Calculated properties

r²SCAN, with independent particles run on InCr4Se8 (F-43m) finished: film's extinction coefficient k at 365 nm = 1.61, film's refractive index n at 365 nm = 2.92
r²SCAN+U with the gap of HSE06, with independent particles run on rhombohedral Mn3WO6 (No. 148) finished: film's extinction coefficient k at 365 nm = 0.72, film's refractive index n at 365 nm = 2.67
r²SCAN, with independent particles run on orthorhombic Ni2B (No. 62) finished: film's extinction coefficient k at 365 nm = 2.70, film's refractive index n at 365 nm = 2.34
r²SCAN, with independent particles run on hexagonal ScTiB4 (No. 191) finished: film's extinction coefficient k at 365 nm = 2.34, film's refractive index n at 365 nm = 2.58
r²SCAN+rVV10, with independent particles run on cubic Y4SbTe3 (No. 221) finished: film's extinction coefficient k at 365 nm = 1.16, film's refractive index n at 365 nm = 2.60
r²SCAN, with independent particles run on hexagonal Sc3In finished: film's extinction coefficient k at 365 nm = 2.19, film's refractive index n at 365 nm = 2.10
r²SCAN+rVV10 with the gap of HSE06, with independent particles run on HgCd3Te4 (I-42m) finished: film's extinction coefficient k at 365 nm = 1.21, film's refractive index n at 365 nm = 2.83
r²SCAN, with independent particles run on Cu22Si7 (Fm-3m) finished: film's extinction coefficient k at 365 nm = 2.93, film's refractive index n at 365 nm = 2.60
r²SCAN, with independent particles run on hexagonal Hf4GaN2 (No. 194) finished: film's extinction coefficient k at 365 nm = 2.59, film's refractive index n at 365 nm = 2.18
r²SCAN, with independent particles run on monoclinic LaAu11Al (No. 12) finished: film's extinction coefficient k at 365 nm = 2.33, film's refractive index n at 365 nm = 1.93
r²SCAN+rVV10, with independent particles run on orthorhombic Ta3WS8 (No. 44) finished: film's extinction coefficient k at 365 nm = 1.28, film's refractive index n at 365 nm = 3.30
r²SCAN, with independent particles run on hexagonal LuHgIn (No. 186) finished: film's extinction coefficient k at 365 nm = 3.47, film's refractive index n at 365 nm = 2.68
r²SCAN, with independent particles run on Hf2CS MAX phase finished: film's extinction coefficient k at 365 nm = 1.79, film's refractive index n at 365 nm = 2.37
r²SCAN, with independent particles run on Y6SbO12 (R-3) finished: film's extinction coefficient k at 365 nm = 0.00, film's refractive index n at 365 nm = 1.93
r²SCAN+U with the gap of HSE06, with independent particles run on orthorhombic Ti3O3N2 (No. 63) finished: film's extinction coefficient k at 365 nm = 0.33, film's refractive index n at 365 nm = 3.35
r²SCAN+rVV10 with the gap of HSE06, with independent particles run on monoclinic Cu2ZnSnTe2Se2 (No. 5) finished: film's extinction coefficient k at 365 nm = 1.00, film's refractive index n at 365 nm = 2.99
r²SCAN+U with the gap of HSE06, with independent particles run on Zn3CoFe8O16 (P-4m2) finished: film's extinction coefficient k at 365 nm = 0.18, film's refractive index n at 365 nm = 2.64
r²SCAN, with independent particles run on tetragonal SmIn2Bi (No. 123) finished: film's extinction coefficient k at 365 nm = 3.18, film's refractive index n at 365 nm = 1.58
r²SCAN with the gap of HSE06, with independent particles run on trigonal ordered Ga0.5Al0.5N (No. 156) finished: film's extinction coefficient k at 365 nm = 0.00, film's refractive index n at 365 nm = 2.24
r²SCAN+rVV10, with independent particles run on monoclinic HgIn4Te3 (No. 13) finished: film's extinction coefficient k at 365 nm = 3.18, film's refractive index n at 365 nm = 1.89
r²SCAN, with independent particles run on trigonal Mn2Co3Si (No. 164) finished: film's extinction coefficient k at 365 nm = 3.54, film's refractive index n at 365 nm = 3.02
r²SCAN+rVV10, with independent particles run on monoclinic SrPd3Bi2 (No. 12) finished: film's extinction coefficient k at 365 nm = 2.27, film's refractive index n at 365 nm = 2.19
r²SCAN+D4, with independent particles run on trigonal IrTe2 finished: film's extinction coefficient k at 365 nm = 2.52, film's refractive index n at 365 nm = 2.22
r²SCAN, with independent particles run on tetragonal Cr2VO6 (No. 136) finished: film's extinction coefficient k at 365 nm = 1.37, film's refractive index n at 365 nm = 2.91